Compound, Space group, Method, Result
CaZnCdSeO6, #146, HSE06+BSE, reflectivity R(λ = 589 nm) 12.14 %; RI at 589 nm 2.070
Nb3MoRu2, #123, DFT-r2SCAN, reflectivity R(λ = 589 nm) 64.42 %; RI at 589 nm 4.434; absorption index k at 589 nm 4.508; RI at 193 nm 0.994; absorption index k at 193 nm 3.135